HfZrO4 (Pc), La incorporated on the Zr sublattice next to a vacancy on the O sublattice, polar orthorhombic phase, alternating Hf/Zr (001) layers, charge state -3, O site coordinated by 2 Zr (2.04–2.16 Å) and 1 Hf (2.13 Å) | r2SCAN (remark: such values missed their lab check) | initial-state O 1s binding-energy shift from the perfect crystal (one atom 3.1 Å from the defect's centre) -0.72 eV | initial-state O 1s binding-energy shift from the perfect crystal (one atom 3.3 Å from the defect's centre) -0.50 eV | initial-state O 1s binding-energy shift from the perfect crystal (one atom 3.4 Å from the defect's centre) -0.60 eV | initial-state O 1s binding-energy shift from the perfect crystal (one atom 3.5 Å from the defect's centre) -0.28 eV | initial-state O 1s binding-energy shift from the perfect crystal (one atom 3.6 Å from the defect's centre) -0.33 eV
monoclinic ZrO2 (P21/c), Al incorporated on the Zr sublattice next to Ge incorporated on the Zr sublattice, net charge -1 e | r2SCAN (remark: such values missed their lab check) | initial-state O 1s binding-energy shift from the perfect crystal (one atom 1.2 Å from the defect's centre) -0.77 eV | initial-state O 1s binding-energy shift from the perfect crystal (one atom 2.0 Å from the defect's centre) -0.45 eV | initial-state O 1s binding-energy shift from the perfect crystal (one atom 2.1 Å from the defect's centre) 0.15 eV | initial-state O 1s binding-energy shift from the perfect crystal (one atom 2.3 Å from the defect's centre) 0.09 eV | initial-state O 1s binding-energy shift from the perfect crystal (one atom 2.7 Å from the defect's centre) 0.08 eV | initial-state O 1s binding-energy shift from the perfect crystal (one atom 2.8 Å from the defect's centre) 0.10 eV
C-type Y2O3, Ca incorporated on the Y sublattice next to the H interstitial, q = 0, Y site (6 × O, 2.28 Å) | r2SCAN (remark: such values missed their lab check) | initial-state O 1s binding-energy shift from the perfect crystal (one atom 3.5 Å from the defect's centre, the lower in value of 2 sorts there) -0.29 eV | initial-state O 1s binding-energy shift from the perfect crystal (one atom 3.5 Å from the defect's centre, the higher in value of 2 sorts there) 0.03 eV